Relaxed structures from a DFT study of Y on Al's site in GaAl3P4 (P-43m)

They can include metastable forms and reference structures, such as a clean host or a free molecule. Learned potentials proposed many of the starting structures, and made any amorphous part.

A periodic cell (Al17Ga6P24Y, charge +2), relaxed in DD-RSH-CAM with forces of up to 0.18 eV/Å left:
48
Lattice="-5.4726 -5.4726 5.4726 -5.4726 5.4726 5.4726 -5.4726 0 -10.9453" pbc="T T T"
Al -8.225 -0.056 -8.188
P -9.547 4.043 -6.862
P -6.919 1.222 -6.716
Al -8.171 -2.746 -5.474
Ga -5.453 -0.076 -5.399
Al -8.201 2.715 -5.432
P -9.42 -4.276 -4.197
P -4.075 1.343 -4.101
P -9.576 1.362 -4.056
P -12.303 4.09 -4.086
P -6.853 -1.423 -4.045
Y -11.165 -2.686 -2.998
Al -8.19 -0.013 -2.695
Al -2.736 -0.031 -2.735
Al -5.443 2.671 -2.739
Al -10.939 2.751 -2.718
P -6.867 -4.119 -1.354
P -4.104 -1.38 -1.369
P -12.291 1.348 -1.385
P -6.826 1.372 -1.358
P -9.566 4.082 -1.355
P -9.557 -1.363 -1.347
Al -8.223 -2.742 0.003
Ga -10.917 -0.003 0.017
Ga -5.48 -0.029 -0.004
Al -8.204 2.719 -0.002
P -12.254 -1.419 1.377
P -6.855 -1.378 1.368
P -4.089 1.335 1.383
P -9.583 1.391 1.383
P -6.851 4.077 1.379
Al -5.531 -2.729 2.742
Al -8.198 0.013 2.702
Al -5.452 2.733 2.693
Al -13.618 -0.079 2.762
Al -10.947 2.703 2.78
P -6.839 -4.136 4.103
P -4.122 -1.429 4.109
P -9.599 -1.309 4.066
P -6.879 1.429 4.057
Al -8.296 -2.817 5.385
Ga -5.4 0.087 5.387
Ga -5.462 5.413 5.45
Ga -10.978 -0.004 5.483
Al -8.208 2.76 5.488
P -7.225 -0.988 6.469
P -9.643 1.432 6.809
Al -8.331 0.112 8.252

A periodic cell (Al17Ga6P24Y, charge -2), relaxed in DD-RSH-CAM with forces of up to 0.10 eV/Å left:
48
Lattice="-5.4726 -5.4726 5.4726 -5.4726 5.4726 5.4726 -5.4726 0 -10.9453" pbc="T T T"
P -7.024 1.186 -6.685
Al -8.165 -2.754 -5.49
Al -8.268 2.717 -5.457
Ga -5.458 -0.066 -5.437
P -9.407 -4.238 -4.199
P -6.843 -1.405 -4.063
P -9.595 1.37 -4.068
Y -11.014 -2.715 -2.73
Al -5.472 -2.738 -2.699
Al -8.146 0.046 -2.731
Al -2.736 -0.015 -2.74
Al -10.96 2.731 -2.741
P -4.094 -1.372 -1.362
P -12.299 1.367 -1.392
P -6.797 1.414 -1.374
P -9.565 4.087 -1.389
P -9.374 -1.244 -1.239
Ga -10.932 0.008 0.013
Ga -5.475 -0.007 -0.001
Al -8.203 2.747 -0.013
Al -8.145 -2.731 0.057
P -12.294 -1.427 1.332
P -9.556 -4.116 1.365
P -1.38 -1.368 1.378
P -6.823 -1.346 1.421
P -9.577 1.405 1.382
P -4.095 1.363 1.363
P -6.847 4.101 1.363
Al -10.918 -2.727 2.711
Al -13.611 -0.069 2.735
Al -2.796 -0.056 2.739
Al -8.216 0.026 2.731
Al -5.463 2.736 2.705
Al -5.502 -2.74 2.767
P -6.866 -4.117 4.107
P -9.593 -1.352 4.058
P -4.131 -1.419 4.131
P -12.319 1.359 4.111
P -6.85 1.414 4.07
Al -8.258 -2.741 5.426
Ga -5.475 0.054 5.438
Ga -10.942 -0.009 5.47
Al -8.204 2.735 5.488
Ga -5.468 5.459 5.461
P -7.051 -1.189 6.673
P -9.629 1.424 6.838
Al -8.27 0.08 8.197
P -9.571 -1.38 9.539
